* L21 TiNi₂Ga: DFT (PBEsol) (remark: without LO-TO splitting) highest Γ-point phonon frequency 256 cm^-1
* elpasolite Rb₂NaInF₆: DFT (PBEsol) (remark: without LO-TO splitting) highest Γ-point phonon frequency 503 cm^-1
* TlYS2 [R-3m]: DFT (PBEsol) (remark: without LO-TO splitting) highest Γ-point phonon frequency 266 cm^-1
* Si1 Sn1 [P6₃mc]: DFT (PBEsol) (remark: without LO-TO splitting) highest Γ-point phonon frequency 344 cm^-1